Calculated properties

ordered InSe0.75S0.25 (space group P3m1), -2% biaxial strain in the (0001) plane
functional: PBE+D3(BJ)
E(ε) − E(0): 5.954 meV/atom
average in-plane normal stress (+ tensile, − compressive): -1.692 GPa

rock-salt AgCl (space group Fm-3m)
functional: r2SCAN+D3(BJ)
conduction-band effective mass: 0.28 m_e
observed: electron mass = 0.43 m_e (polaron mass, cyclotron resonance)

ordered W0.125Mo0.875N (space group P3m1), -0.5% biaxial strain in the (0001) plane
functional: MACE-MPA-0 (machine-learned potential)
remark: doubtful
volume: 9.9 Å^3/atom

Cr3SnO8 (space group C2/m), at 9 GPa
functional: RPBE
net magnetic moment μ: 0.50 μ_B/atom

GeSi3 (space group P-4m2)
functional: HSE06
computed electronic band gap: 0.96 eV

SrTl (space group Pm-3m), on the lattice of SrCd
functional: r²SCAN
average DOS within approximately ±0.2 eV of the Fermi level: 0.534 states/eV per atom
⟨vF⟩: 8.476 10⁵ m/s

ordered Cd0.8Hg0.2S (space group I-4m2), +1.5% shear strain between [100] and [001]
functional: GGA-PBE
avg. NN distance rNN: 2.570 Å
shortest Hg–neighbor distance in the first coordination shell: 2.593 Å
longest Hg–X distance (X = first-shell neighbor): 2.594 Å

ordered Li0.5Na1.5O (space group R-3m)
functional: HSE06
computed smallest valence-to-conduction band gap at the same k-point: 2.331 eV